a-SiO2 with a surface fluorine concentration of 4.1 at./nm², etch step (*O)3SiF + CF4(g) → (*O)2SiF2 + *OCF3 (CF4 breaking the Si-O back bond), at the Si that starts bonded to F at 1.56, O at 1.61, O at 1.62 and O at 1.64 Å, whose 1.64 Å bond breaks, 1.45 nm² cell; r2SCAN+rVV10 (remark: one patch of a glass that a learned potential made; one site of one small amorphous model; the surface is metastable, as it has a lower form; charges from the smooth valence density); Bader charge of the reacting O atom at the transition state: -1.55 e; Bader charge of the reacting Si atom at the transition state: 3.28 e; Bader charge of the reacting C atom at the transition state: 2.61 e; Bader charge of the reacting F atom at the transition state: -0.82 e
one excess Co atom in amorphous carbon hydrogenated to 36 at.% H, charge 0, mean over cells; HSE06 on r2SCAN geometries (remark: not checked against measurements; the glass is a bond-switching model; charge or spin leaves the guest in some cells; the glass settles at the lowest site, which raises the barrier; a lower path may be missing); barrier to migrate 10 Å from its lowest site: 2.57 eV
amorphous indium-gallium oxide (3:1 In:Ga), Ga atom (bonded to 4 O at 1.81 to 1.85 Å), defect-free, quenched sample 5; r2SCAN with semicore states (remark: such values missed their lab check; a learned potential made the glass; the sign means little, as η is near 1); quadrupole coupling C_Q of ⁷¹Ga: -13.8 MHz
hexafluoroacetylacetone (enol) adsorbed on β-Si3N4(0001) with 6.0 OH and 6.0 NH per nm², coverage 0.67 per nm², intact; rev-vdW-DF2//r2SCAN+rVV10 (remark: not checked against measurements; the surface is metastable, as it has a lower form); adsorption energy (negative if bound): -0.58 eV
amorphous indium-zinc oxide (1:2 In:Zn), Zn atom (neighbours O at 1.88, 1.98 and 2.01 Å; H at 1.68 Å; nearest metal Zn at 2.88 Å; 1.68 Å from the defect) at an O vacancy with two H 4.1 and 4.2 Å away (charge 0; as two H on metals; the missing O was bonded to 4 In; the metals nearest to the vacant site are In at 2.3 Å, In at 2.6 Å, In at 2.6 Å, In at 2.8 Å and Zn at 3.0 Å); HSE06 ΔSCF on r2SCAN geometries (remark: not checked against measurements; a learned potential made the glass); core-level Zn 2p binding-energy shift (relative to its element's mean in the defect-free film): -0.01 eV
aqueous cleavage of the Si-Sb bond of Si(OH)3-SbH2 (a cluster model of antimony-doped silicon) by HF, 3 further explicit waters, etchant at 1 mol/L, associative path; LC-ωPBE-D3(BJ)/SMD//B3LYP-D4 (remark: this method missed its lab check); Gibbs energy barrier at 25 °C (largest rise from the reactants or any minimum reached first): 59.0 kJ/mol; log10 of the Eyring rate per bond in s⁻¹ (25 °C, 1 mol/L of etchant): 2.5
hydroxylated m-HfO2(-111) surface (OH coverage: 2.3 nm⁻² terminal, 2.3 nm⁻² bridging), band of the O-H stretch of hydrogen-bonded OH bonded to two Hf (one mode per cell) at the reacting site before the step OH* + MeSO3H → O3SMe* + H2O, 1.3 nm² cell; r2SCAN+rVV10 (remark: not checked against measurements); infrared intensity (per cell, field normal to the surface): 38 km/mol
an adlayer of NH3 on Ir(100), 1.19 nm² cell; optB88-vdW//rev-vdW-DF2 (remark: at best metastable in rev-vdW-DF2; a forced packing, past saturation); mean adsorption energy per adsorbate (negative if bound) (8.4 per nm²): -0.51 eV
amorphous In-Ga-Zn oxide (In:Ga:Zn = 5:1:6), O atom (bonded to 5 In; to 3 In without the defect; 2.55 Å from the defect) at an O vacancy with one H 2.4 Å away (charge -1; as H on metal; the missing O was bonded to 1 In and 2 Zn; the metals nearest to the vacant site are Zn at 1.5 Å, Zn at 1.6 Å, In at 2.4 Å, Zn at 2.8 Å and Zn at 2.9 Å); r²SCAN (remark: not checked against measurements; a learned potential made the glass; it may ionize in a larger cell; metals trap two of the electrons, and in HSE06 such forms are almost never as stable as charge +1; without the cell's charged background, about 0.2 eV higher per unit of positive charge; with the core hole its sign may differ); initial-state O 1s binding-energy shift (relative to its element's mean in the defect-free film): -0.23 eV; initial-state O 1s binding-energy shift (relative to the same atom without the defect): 0.12 eV
Ta [P42/mnm], B trapped at a vacancy, the lowest of the inequivalent Ta sites, B next to 10 Ta, including the vacancy's formation, B taken from α-rhombohedral B; RPBE on rescaled r2SCAN geometries (remark: not checked against measurements); solution energy (without zero-point energy): 1.02 eV
Ru growth on Ru(10-15) by thermal ALD with alternating pulses of Ru(DMPD)2 and H2O, doses: 10 Pa for 2 s then 100 Pa for 10 s, with 5 s purges, dmpd: 2,4-dimethylpentadienyl; a mean-field microkinetic model on RPBE//rev-vdW-DF2 (worse than guessing on published processes) (remark: this model missed its lab check; every site acts as a step edge in the model; the precursor already loosens a ligand as it lands; the model has no sink for the precursor's carbon, so any that stays limits growth; no sign that the precursor is stable); highest temperature of the ALD window (scanned from 50 to 400 °C): 400 °C
single ruthenium adatom on platinum (111) subjected to 1.5% in-plane biaxial compression; RPBE (remark: the same calculation in r2SCAN+rVV10 missed its lab check on metal adatoms); adsorption energy from the free atom (negative if bound): -3.907 eV